[HSE06 on r²SCAN geometries] non-crystalline In–Ga–Zn oxide with [In]:[Ga]:[Zn] = 1:4:1, In atom (neighbours O at 2.03, 2.12, 2.12, 2.25 and 2.31 Å; nearest metal Ga at 2.99 Å; 2.46 Å from the defect) at an O vacancy (charge +2; the missing O was bonded to 3 In and 1 Ga; nearest metals In at 2.4 Å, In at 2.5 Å, In at 2.5 Å, Ga at 2.5 Å and Ga at 3.2 Å) (remark: such values missed their lab check, which had only other elements; a learned potential made the glass; includes a lasting rearrangement of the glass): quadrupole coupling C_Q of ¹¹⁵In = 289 MHz, field-gradient asymmetry η = 0.37
[PBEsol] Cu [Fm-3m], ordered alloy with Cd on 1 of 16 Cu sites, neutral Cu15Cd cell of symmetry Im-3m, in tension along [110], other stresses relaxed (remark: not checked against measurements; earlier instabilities weren't tested): ideal tensile strength (first peak of the true stress) = 4.63 GPa, engineering tensile strain at the peak stress = 6.8 %, change in the ideal tensile strength from the pure host's = -18.5 %
[rev-vdW-DF2] Rh_Si in TiSi(210) (Si/Ti-terminated, site depth 0.7 Å), cell axes ordered b < c < a: height of Rh above the clean surface's top atoms = -0.77 Å, displacement of Rh from the lattice site = 0.12 Å, distance from Rh to the nearest Ti = 2.43 Å, distance from Rh to the nearest Si = 2.44 Å, Bader charge of Rh = -1.52 e, largest displacement of a host atom = 0.09 Å
[PW6B95-D3(BJ)//ωB97X-D3(BJ)] vapor-phase conversion of Ir(CH2CHCH2)(CO)2 into IrH(CH2CHCH2)I(CO)2 via HI oxidative addition (remark: the same calculation in ωB97M-V missed its lab check on activation energies): activation enthalpy at 298 K (from separated reactants, singlet path) = -18.1 kJ/mol
[r²SCAN+rVV10] α-cristobalite SiO2(101) with 2.4 OSiMe3 and 2.4 OH per nm², Hf atom (in a molecule with no bond to the surface; bonded to 4 N) of intact adsorbed Hf(NEtMe)4, coverage 0.61 per nm² (remark: one of several forms of this termination): shortest bond length Hf-N = 2.03 Å, longest bond length Hf-N = 2.06 Å, height above the adsorbate-free surface's top heavy atom = 2.3 Å
[r²SCAN on HSE06 geometries] antiferrodistortive STO, Os on the Ti site, charge +2, spin 1, about C1 symmetry, nucleus: O with 1 Os at 1.87 Å, 1 Ti at 2.15 Å and 2 Sr at 2.72 to 2.73 Å, 1.87 Å from the atom with the most spin, mean of 2 alike (remark: some of the distortion may be the host's own; in a test radical the isotropic part was over 25% off the all-electron value): isotropic ¹⁷O hyperfine coupling a = -5.78 MHz, axial ¹⁷O hyperfine coupling b (A∥ = a + 2b) = -9.02 MHz
[LAK on r²SCAN geometries] amorphous In-Zn-O with In:Zn = 1:2, O atom (bonded to 3 In and 2 Zn at 2.11 to 2.32 Å), melt-quench model no. 5, without defects (remark: such values missed their lab check; a learned potential made the glass): quadrupole coupling C_Q of ¹⁷O = -2.04 MHz
[CCSD(T)//ωB97X-D3(BJ)] gas-phase dissociative electron attachment e⁻ + SiF3(NHtBu) → SiF2(NHtBu) + F⁻ (remark: not checked against measurements): thermochemical threshold energy at 0 K = 3.75 eV
[HSE06-D3(BJ)//r²SCAN+rVV10] GaF3(01-12) (5-fold-coordinated site), reaction GaBr* + 2 F* → Ga vacancy + GaF2Br(g) at a top Ga atom (originally bonded to 5 F), periodic surface cell, 2.01 nm² in area (remark: not checked against measurements; a state may be metastable): desorption energy of the etch product = 3.92 eV
[HISS] Ge interstitial near the interface between HfO2/SiO2 and Si0.75Ge0.25(001) strained to Si, 1.4 Å into the amorphous SiO2 from interface 4, the lower (001) face of Si0.75Ge0.25 against SiO2, bonded to 3 O at charge +2, bonded to 1 H + 1 O + 2 Si at charge 0, Fermi level at the VBM of Si0.75Ge0.25, against Ge (remark: one site in one model; its depth differs with its charge; not checked against measurements): formation energy (charge +1) = 2.68 eV
[PBEsol ΔSCF on r²SCAN+rVV10 geometries] clean TiN(100) surface, C atom (in C4H12NSi; bonded to 3 H and C; one of 3 alike) of the adsorbed product of the step SiH2(NHtBu)2 → SiH2(NHtBu)* + NHtBu*, areal coverage of 0.86 per square nanometer (remark: its lab check passed, but had no case like this; the program warned about the relaxation's electronic state; the product may have lower forms; the hole is probably overscreened in this small cell): core-level C 1s binding energy (from the Fermi level, calibrated to one measured line) = 286.14 eV
[optB86b-vdW on r²SCAN geometries] RuTi intermetallic [Pm-3m, No. 221], Mg diffusion via vacancies, substitutional on the Ru site, paired with V_Ru (remark: not checked against measurements; an upper bound; activation energies built on it missed their lab check): migration barrier (in all three dimensions) = 4.06 eV, top of the highest hop in which the guest moves (above the lowest guest-vacancy pair) = 3.26 eV